Calculated properties

r2SCAN predicts that ScRuN (space group Ibam) has a net moment of 0.00 μB per atom.

rev-vdW-DF2 gives Ag₃BiCl₇ (space group Cm) (remark: the magnetic order is undecided) a net moment of 0.09 μB per atom.

r2SCAN predicts that PdZrO3 (space group C2) has a net moment of 0.00 μB per atom.

r²SCAN+rVV10 gives NiAs₂S₄ (space group P2₁/c) a net moment of 0.00 μB per atom.